Calculations on Ga-site Si (SiGa) in chalcopyrite copper gallium sulfide (I-42d) (at the chemical potential limit most favorable to the defect) with r2SCAN with HSE06 band edges (remark: further charges may be stable) yield a formation energy with Fermi level at valence band top (charge +1) of -0.45 eV and a formation energy with Fermi level at valence band top (charge -1) of 3.78 eV.
Calculations on the (110) surface of rock-salt ScBi (Fm-3m) (ending in half a plane of ScBi over ScBi) with r2SCAN+rVV10 yield an outer atoms move out from slab middle (Sc) of -0.35 Å and an outer atoms move out from slab middle (Bi) of 0.12 Å.
With r2SCAN with HSE06 band edges, we obtain for the Ir vacancy (VIr) in MgTa2Ir3Sb3 (Cc) (4a site (0.36, 0.41, 0.11), most favorable growth conditions for the defect) a formation energy with Fermi level in mid gap of 1.59 eV.
Calculations on P-site C (CP) in Sr5P8 (C2/m) (4i site at (0.29, 0, 0.74), under the growth conditions most favorable for the defect) with r2SCAN+rVV10 with HSE06 band edges yield a formation energy with Fermi level in mid gap of 3.05 eV.